According to LAK on r2SCAN geometries, an O atom (neighbours Zn at 1.98 Å (which has 4 O), Zn at 1.98 Å (5 O), In at 2.08 Å (4 O), Zn at 2.19 Å (4 O); 3.14 Å from the defect) at an O vacancy holding one H (charge -1; as H on metal; the missing O was bonded to 2 In and 1 Ga; nearest metals Ga at 1.6 Å, In at 2.1 Å, In at 2.7 Å, Ga at 3.5 Å and Ga at 3.6 Å) in amorphous InGaZnO4 cooled from the melt at 270 K/ps (remark: such values missed their lab check; a learned potential made the glass; it may ionize in a larger cell; metals trap two of the electrons, and in HSE06 such forms are almost never as stable as charge +1) has a quadrupole coupling C_Q of ¹⁷O of -2.91 MHz and a field-gradient asymmetry η of 0.51.
According to HSE06 on r2SCAN geometries, an O atom (bonded to 4 In; 3.99 Å from the defect) at an O vacancy (charge 0; the missing O was bonded to 3 In; nearest metals In at 1.5 Å, In at 1.8 Å, In at 3.0 Å, In at 3.6 Å and In at 3.7 Å) in amorphous In2O3 (remark: such values missed their lab check; a learned potential made the glass) has a quadrupole coupling C_Q of ¹⁷O of -3.28 MHz.